1. GaV2 in Pnma, #62: r2SCAN volume 14 Å³ per atom
2. AuHf3CN in P-3m1, #164: r2SCAN volume 15 Å³ per atom
3. In4CuSr in Cmcm, #63: r2SCAN volume 24 Å³ per atom
4. PdCs2ICl6 in I4/mmm, #139: r²SCAN+rVV10 volume 31 Å³ per atom
5. La2NS in R-3m, #166: r2SCAN volume 22 Å³ per atom
6. V2Mo3Al in C2/m: r2SCAN volume 15 Å³ per atom
7. GdRh2 in Fd-3m: r2SCAN volume 18 Å³ per atom
8. Pt2Ni3 in Fdd2, #43: r2SCAN volume 13 Å³ per atom
9. BiSmBa2O6 in R-3, #148: r2SCAN volume 16 Å³ per atom
10. Zn2PtBa in Cmcm, #63: r2SCAN volume 23 Å³ per atom
11. Al2In3Ti3 in P-62m, #189: r2SCAN volume 19 Å³ per atom
12. Dion–Jacobson rubidium lanthanum tantalate: r2SCAN volume 15 Å³ per atom